1. NaLi2IBr2 in Cmc21: r2SCAN+rVV10 mean atomic volume 29 A^3/atom
2. tetragonal Fe2UP2 in I4/mmm: r2SCAN mean atomic volume 14 A^3/atom
3. trigonal Sc2NaRb3Cl9 in P-3m1: r2SCAN+rVV10 mean atomic volume 27 A^3/atom
4. tetragonal ThRb2I5Br in I4mm: r2SCAN+rVV10 mean atomic volume 45 A^3/atom